Simulation summary

LuMn2Ga2C (P4/mmm, #123)
functional: r²SCAN
energy of formation: -0.4 eV/atom